DFT results

compound	symmetry	system	theory	remark	result	lab value
B1 aluminum nitride	-	-	LDA	-	theoretical widest band gap in the vicinity of the Fermi level 4.419 eV; theoretical gap between the highest occupied and lowest unoccupied levels 4.419 eV	AlN (wurtzite, P63mc): band gap 6.2 eV (298 K)
CaO2	C2/c	-	r2SCANh	-	theoretical widest band gap in the vicinity of the Fermi level 4.803 eV; theoretical gap between the highest occupied and lowest unoccupied levels 4.803 eV	-
K2PdF4	P4/mmm	O substituting for F, 1 in 16	mBEEF	doubtful	theoretical widest band gap in the vicinity of the Fermi level 1.070 eV	-
orthorhombic RbCa2Cl5	Immm, #71	neutral O interstitial defect, 32-atom cell	DD-RSH-CAM	-	theoretical widest band gap in the vicinity of the Fermi level 8.156 eV; theoretical gap between the highest occupied and lowest unoccupied levels 8.156 eV	-